Computed values

Q: What does PBEsol give for BaEr2CoO5 in Immm?
A: The net magnetization is 0.90 μB per atom.

Task: estimate the vdW-DF2 result for Ni9ZnSb2 in P4/mmm.
Answer: net magnetization 0.03 μB per atom

Task: estimate the WC result for LiLa2FeO6 in R-3 (+1.5% uniaxial strain along [0001], other dimensions held) (remark: not the ground state).
Answer: net magnetization 0.30 μB per atom

Task: estimate the PBEsol result for ZrNbVN3 in Imm2 (-2.4% biaxial strain in the (001) plane, other dimensions held).
Answer: net magnetization 0.00 μB per atom

Q: What does HSE12s give for Rb3CrTe4 in I-43m (-1.5% biaxial strain in the (001) plane, other dimensions held)?
A: The net magnetization is 0.12 μB per atom.

Q: What does rSCAN give for Mg2MnCdSeTe3 in Pm (remark: not the ground state)?
A: The net magnetization is 0.62 μB per atom.

Q: What does HSE06 give for Fe6Cu3PdNi2 in P4/mmm?
A: The net magnetization is 1.68 μB per atom.

Q: What does PBEsol+SOC give for UFe2Ge2 in I4/mmm (+2% uniaxial strain along [001])?
A: The net magnetization is 0.16 μB per atom.

Task: estimate the r2SCAN result for Ta3Nb2CrC6 in P3m1.
Answer: net magnetization 0.19 μB per atom

Q: What does r2SCAN+rVV10 give for MnIrO4 in P2/m (+2% biaxial strain in the (100) plane, other dimensions held) (remark: doubtful)?
A: The net magnetization is 0.33 μB per atom.

Task: estimate the r2SCAN result for Fe3Al2 in Fdd2 (-0.8% biaxial strain in the (010) plane).
Answer: net magnetization 1.40 μB per atom

Task: estimate the r2SCAN result for NbMnNi2 in I4/mmm (on the lattice of MoMnNi2).
Answer: net magnetization 0.67 μB per atom